DFT results

- WCrO6 (P4mm): DFT (PBE) mass per unit volume 4.863 g/cc, mean nearest-neighbour (NN) spacing 1.723 Å, length of lattice vector a 5.109 Å, average Cr-site bond length (5 nearest neighbors) 1.752 Å
- thortveitite (Sc2Si2O7) (C2/m), +1% biaxial strain in the (001) plane: DFT (PBEsol) (remark: doubtful) orientationally averaged effective hole mass (harmonic average) 2.012 m0
- AlP₂Y (P3m1): PET-OMat-S (machine-learned potential) mean atomic volume 25.8 Å³ per atom
- gamma-magnesium orthosilicate, +1.8% shear strain between [001] and [110]: DFT (PBE) calculated bandgap energy 4.72 eV; vs experiment: unstrained Mg2SiO4 (forsterite, Pnma): band gap 8.7 eV (300 K, normal-incidence specular reflectance)
- LiTe₂Y (R3m): HSE06 hybrid DFT calculated direct band gap 2.820 eV
- BiHfKO₆Sr (F-43m): SevenNet-0 (machine-learned potential) mean atomic volume 14.6 Å³ per atom
- S₅Se₃Sn₂Ti₂ (Pm): r2SCAN+D3(BJ) mass per unit volume 4.497 g/cc, mean nearest-neighbour (NN) spacing 2.502 Å, length of lattice vector a 6.365 Å, b-axis lattice constant 3.578 Å, unit-cell parameter c 11.84 Å, angle β between the conventional lattice vectors a and c 90.64 °
- Cu₅S₃Se₂ (R3m): MACE-MPA-0 (machine-learned potential) formation energy per atom -0.17 eV/atom